First-principles data

Formula, Symmetry, observed, Theory, Remark, Static dielectric constant
zirconium titanium oxide (ZrTiO₄), #113, "ZrTiO4 (ordered (low-temperature form)): static permittivity 39.7 (ceramic, at 8.5 GHz, 96% dense, slow cooled, cation-ordered)", PBEsol, doubtful, 201